* BaSr2CaSb2O [I4mm]: r2SCAN+SOC (remark: The undoped crystal's own electrons and holes change the coefficient by 10 μV/K or more up to 10¹⁸ per cm³ at 900 K, and the second set's often at heavier doping and lower temperature too. Those values hang on the gap, and on giving electrons and holes the same relaxation time. r2SCAN usually makes a gap too narrow. HSE06 gives these bands a gap of 1.27 eV) undoped Seebeck coefficient with scattering by density of states (600 K) -584 μV/K, undoped Seebeck coefficient with scattering by density of states (900 K) -426 μV/K
* In2GeSe4 [No. 12]: r2SCAN+SOC (remark: The undoped crystal's own electrons and holes change the coefficient by 10 μV/K or more up to 10¹⁹ per cm³ at 600 K and up to 10²⁰ at 900 K, and the second set's often at heavier doping and lower temperature too. Those values, of which some even have their sign reversed, hang on the gap, and on giving electrons and holes the same relaxation time. r2SCAN usually makes a gap too narrow. HSE06 gives these bands a gap of 0.56 eV) undoped Seebeck coefficient with scattering by density of states (300 K) -329 μV/K, undoped Seebeck coefficient with scattering by density of states (600 K) -146 μV/K, undoped Seebeck coefficient with scattering by density of states (900 K) -99 μV/K
* lanthanum phosphide (LaP2) [No. 9]: r2SCAN+SOC (remark: The undoped crystal's own electrons and holes change the coefficient by 10 μV/K or more up to 10¹⁸ per cm³ at 600 K and up to 10¹⁹ at 900 K, and the second set's often at heavier doping and lower temperature too. Those values, of which some even have their sign reversed, hang on the gap, and on giving electrons and holes the same relaxation time. r2SCAN usually makes a gap too narrow. HSE06 gives these bands a gap of 1.02 eV) undoped Seebeck coefficient with scattering by density of states (600 K) -439 μV/K, undoped Seebeck coefficient with scattering by density of states (900 K) -362 μV/K
* Ba3SrCa2Te6 [C2/m]: r2SCAN+SOC undoped Seebeck coefficient with scattering by density of states (900 K) -179 μV/K